First-principles data

Calculations on a neutral yttrium-on-aluminum antisite defect (YAl) in Y₃Zn₉Al₂ (C2/m) (relative to the pure elements, supercell of 28 atoms) with r2SCAN yield a defect formation energy of 1.28 eV.
With LDA, we obtain for a neutral phosphorus-on-aluminum antisite defect (PAl) (site 2 of 4) in ordered AlP₀.₂₅As₀.₇₅ (Pmn2₁) (relative to the pure elements, supercell of 32 atoms) (remark: doubtful: it includes the strain energy of another functional's geometry) a defect formation energy of 2.64 eV.
Calculations on Cs₂AuH₅ (I4mm) with SevenNet-l3i5 (machine-learned potential) yield a bulk modulus of 10 GPa.
With r2SCAN, we obtain for Ti₅O₂ (001) (C2/c) (thickness t = 10.7 Å) a work function of 3.02 eV.
With HISS, we obtain for a free-standing 2D crystal of SbSeCl (C2/m) (4L) an electron affinity of 4.71 eV.
Calculations on orthorhombic NiSe₂ (001) (thickness t = 7.3 Å) with PET-OMat-S (machine-learned potential) yield a surface energy of 0.44 J/m².
With HSE06, we obtain for Bi substituting for Ta in M'-YTaO4 (P2/c) (1 in 4) a substitution energy of 8.39 eV.
With PBEsol, we obtain for Zr substituting for La in La2Zn4Ga3Sn (C222) (1 in 6) a density of states within about 0.4 eV of the Fermi level of 0.279 states/eV per atom.